Mo:HfO2, monoclinic P21/c, with Mo on 12.5% and compensating vacancies on 6.25% of the cation sites, fully relaxed, single Hf26Mo4O64 SQS by r²SCAN+rVV10 -> effective coordination number of Mo 4.5, mean bond length of Mo 1.853 Å, effective coordination number of Hf 6.6, mean bond length of Hf 2.118 Å, effective coordination number of O 2.9, mean bond length of O 2.067 Å
tantalum trialuminide in I4/mmm, Ta_Al-V_Al pair, Al3Ti-type structure by RPBE (remark: the same calculation in r2SCAN missed its lab check on diffusion in compounds) -> effective formation energy (stoichiometric crystal at 300 °C) 2.24 eV
beta-trisilicon tetranitride in P63/m, S_N center, charge +1, C3h symmetry, atom: the defect's S, with 3 Si as neighbours by RPBE at r²SCAN's lattice -> single-atom (Einstein) wavenumber (stiffest axis, with all other atoms held) 497 cm-1
EtCOOH adsorbed on bare Co(0001), coverage 1.19 × 10¹⁴ cm⁻², molecular state by r²SCAN+rVV10 -> shortest bond from adsorbate O to surface Co 2.07 Å, largest change in C-O bond length on adsorption -0.050 Å, largest change in O-H bond length on adsorption 0.034 Å, largest change in C-C bond length on adsorption -0.013 Å
an O vacancy near the interface of SiO2 on Si(001) (model 3), 2.7 Å into the amorphous SiO2 from interface 1, at a site bonded to 2 Si by TASK (remark: one site in one model; shallow levels aren't counted) -> stable charge across the gap of Si 0.00 e
dissociative electron capture by As(SiH3) to form As + SiH3⁻ in the gas phase by r²SCAN-D4//ωB97X-D3(BJ) (remark: not checked against measurements) -> thermochemical threshold energy at 0 K 1.17 eV
aqueous C6H6NO6³⁻, singlet; ligand, in any protonation state: nitrilotriacetate by B3LYP-D4/C-PCM with no outer waters -> highest harmonic wavenumber 3073 cm-1
reaction COH* → OH* + C* on Mo/Si-terminated tetragonal MoSi2(110) by RPBE//rev-vdW-DF2 -> activation barrier from the adsorbed reactant 1.04 eV